Simulation summary

According to MACE-MPA-0 (machine-learned potential), anatase IrO2 (space group No. 141) has a modulus of rigidity (Hill average) of 38.78 GPa, a Young's modulus (Voigt–Reuss–Hill average) of 108.2 GPa, a relative energy (rutile phase = 0) of 247.6 meV atom⁻¹, a Hill-averaged Poisson ratio of 0.395, an isotropic aggregate VP of 4.805 km/s and a shear sound speed (polycrystalline) of 2.004 km/s.
At the GFN1-xTB (tight binding) level, 2H-SiGe shows a modulus of rigidity (Hill average) of 37.86 GPa, a Young's modulus (Voigt–Reuss–Hill average) of 97.34 GPa and an energy difference ΔE with respect to the P3m1 phase of 13.85 meV atom⁻¹.
At the PET-OMAD-S (machine-learned potential) level, Mg3Zn3S5Se (space group No. 156) shows a modulus of rigidity (Hill average) of 41.20 GPa, a Young's modulus (Voigt–Reuss–Hill average) of 106.0 GPa, a c11 of 138.8 GPa, a c12 of 59.14 GPa, a c13 of 49.45 GPa and a c33 of 150.0 GPa.
At the PBE+D3(BJ) level, Bi2OSe2 (space group No. 129) shows a modulus of rigidity (Hill average) of 24.46 GPa, a Young's modulus (Voigt–Reuss–Hill average) of 65.03 GPa, a c11 of 121.5 GPa, a c12 of 66.97 GPa and a c13 of 38.75 GPa.
According to PET-OMat-S (machine-learned potential), HfRuPdSi2 (space group No. 119) has a modulus of rigidity (Hill average) of 83.65 GPa, a Young's modulus (Voigt–Reuss–Hill average) of 217.4 GPa, a c11 of 268.6 GPa, a c12 of 155.0 GPa, a c13 of 112.7 GPa and a c33 of 327.2 GPa.
According to PET-OMat-S (machine-learned potential), HfWC (space group No. 156) has a modulus of rigidity (Hill average) of 103.2 GPa, a Young's modulus (Voigt–Reuss–Hill average) of 267.5 GPa, a c11 of 396.1 GPa, a c12 of 122.3 GPa, a c13 of 135.6 GPa and a c33 of 393.7 GPa.
According to PET-OMat-S (machine-learned potential), ZrNbGeSi (space group No. 160) has a modulus of rigidity (Hill average) of 46.02 GPa, a Young's modulus (Voigt–Reuss–Hill average) of 123.1 GPa, a c11 of 185.6 GPa, a c12 of 78.24 GPa, a c13 of 112.5 GPa and a c33 of 161.6 GPa.
According to SevenNet-0 (machine-learned potential), SrPbO3 (space group No. 221) has a modulus of rigidity (Hill average) of 59.24 GPa, a Young's modulus (Voigt–Reuss–Hill average) of 149.0 GPa, an energy difference ΔE with respect to the Cmcm phase of 122.5 meV atom⁻¹, a Hill-averaged Poisson ratio of 0.258, an isotropic aggregate VP of 5.017 km/s and a shear sound speed (polycrystalline) of 2.866 km/s.
According to DFT (LDA), In3P2As (space group No. 186) has a modulus of rigidity (Hill average) of 31.42 GPa, a Young's modulus (Voigt–Reuss–Hill average) of 81.51 GPa, a relative energy taking the P3m1 atomic ordering with 33% unlike-species pairs as zero of 0.043 meV atom⁻¹, a Hill-averaged Poisson ratio of 0.297 and a Vickers hardness (empirical model) of 4.745 GPa.
At the PET-MAD-S 1.6 (machine-learned potential) level, Cu3In (space group No. 221) shows a modulus of rigidity (Hill average) of 45.76 GPa, a Young's modulus (Voigt–Reuss–Hill average) of 121.1 GPa, a c11 of 147.7 GPa, a c12 of 96.93 GPa, a c44 of 67.89 GPa and a Hill-averaged Poisson ratio of 0.323.
According to SevenNet-l3i5 (machine-learned potential), Zr7As4O8 (space group No. 2) (remark: doubtful: it relaxed to a cell whose proportions differ from the given one's by over 8%) has a modulus of rigidity (Hill average) of 32.95 GPa, a Young's modulus (Voigt–Reuss–Hill average) of 88.11 GPa, a Hill-averaged Poisson ratio of 0.337, an isotropic aggregate VP of 4.889 km/s, a shear sound speed (polycrystalline) of 2.425 km/s and a θD from elastic constants of 317.5 K.
At the DFT (PBE) level, 2H-AlP shows a modulus of rigidity (Hill average) of 45.53 GPa, a Young's modulus (Voigt–Reuss–Hill average) of 115.4 GPa, a c11 of 149.7 GPa, a c12 of 56.25 GPa and a c13 of 40.84 GPa.